crystal, space group, method, ΔHf [eV per atom]
LaYTi2O6, Fm-3m, MACE-MPA-0 (machine-learned potential), -3.23
La2Cu2ZnSn, Pc, PET-OMat-S (machine-learned potential), -0.39